Calculated properties

Calculations on a neutral Pt interstitial in SrPt4ZnSb in P-1, triclinic (42-atom cell) with SOGGA yield a density of states within about 0.4 eV of the Fermi level of 0.335 states/eV per atom.

With v2-sregTM, we obtain for Ti4AuGaC2 in P-6m2, hexagonal (remark: doubtful: the average over energy may be far from the value at the Fermi level itself, and can even change the other way) a density of states within about 0.4 eV of the Fermi level of 0.569 states/eV per atom.

Calculations on neutral Cu on the Ti site (next to 5 Al, 7 Cu and 4 Ti) in TiCuAl in Amm2, orthorhombic (36-atom cell) with r2SCAN+D3(BJ)-ATM yield a density of states within about 0.4 eV of the Fermi level of 0.536 states/eV per atom, a spin polarisation near the Fermi level of -4.04 %, a net spin moment of the cell of 12.59 μB and a largest spin moment on one atom of 1.149 μB.

Calculations on Mg2Sc3Ag in P4/mmm, tetragonal with HSE06 yield a density of states within about 0.4 eV of the Fermi level of 0.668 states/eV per atom.

Calculations on La4In3 in R-3, rhombohedral with r2SCAN yield a density of states within about 0.4 eV of the Fermi level of 0.940 states/eV per atom.

Calculations on a neutral Nb vacancy in Zr2Nb in P4/nmm (24-atom cell) with SG4 yield a density of states within about 0.4 eV of the Fermi level of 1.437 states/eV per atom.

With r2SCAN+SOC, we obtain for Ti5B6 in Cmmm, orthorhombic (remark: doubtful: the average over energy may be far from the value at the Fermi level itself, and can even change the other way) a density of states within about 0.4 eV of the Fermi level of 0.431 states/eV per atom.

With r2SCAN+SOC, we obtain for Rh substituting for Mo in D019 MoIr3 (1 in 6) a density of states within about 0.4 eV of the Fermi level of 0.743 states/eV per atom.

Calculations on Pd substituting for Ni in MoNiAl10 in R-3, rhombohedral (1 in 4) with r2SCAN yield a density of states within about 0.4 eV of the Fermi level of 0.471 states/eV per atom.

Calculations on a neutral Sn monovacancy (site 4 of 4) in Sn4GeSi7 in Cm, monoclinic (36-atom cell) with MS-B86bl yield a density of states within about 0.4 eV of the Fermi level of 0.101 states/eV per atom.

With HISS, we obtain for W3ReS2Se6 in Pm, monoclinic (remark: doubtful: the cell's symmetry or starting geometry may have kept it from a lower structure) a density of states within about 0.4 eV of the Fermi level of 0.151 states/eV per atom.

Calculations on Ca substituting for Sr (3-fold site) in Sr5Pt2Sn in I4/mcm, tetragonal (5% Ca) with SOGGA11 yield a density of states within about 0.4 eV of the Fermi level of 0.561 states/eV per atom.

Calculations on Pd2SbTe3 in P-3, trigonal with HSE06 yield a density of states within about 0.4 eV of the Fermi level of 0.388 states/eV per atom.

With PBEsol, we obtain for a neutral Au vacancy in Au3InSnBi in R3 (24-atom cell) a density of states within about 0.4 eV of the Fermi level of 0.418 states/eV per atom.

Calculations on Ir2ZnGa in Fm-3m, cubic with LDA (remark: doubtful) yield a density of states within about 0.4 eV of the Fermi level of 0.321 states/eV per atom.

Calculations on a neutral S monovacancy (site 6 of 7) in Mo2V2S7Se in P3m1, trigonal (36-atom cell) with rVV10 yield a density of states within about 0.4 eV of the Fermi level of 0.302 states/eV per atom, a spin polarisation near the Fermi level of -29.09 %, a net spin moment of the cell of 5.199 μB and a largest spin moment on one atom of 0.787 μB.